Simulation summary

At the r²SCAN on HSE06 geometries level, N replacing O in bixbyite In2O3 (charge 0, spin 1/2, about C1 symmetry, nucleus: In with 1 N at 2.13 Å and 5 O at 2.17 to 2.25 Å, 2.13 Å from the atom with the most spin) (remark: the isotropic part lacks core polarization) shows a ¹¹⁵In isotropic hyperfine constant of -197 MHz and an axial component of the ¹¹⁵In hyperfine tensor, (A∥ − a_iso)/2 of -2.02 MHz.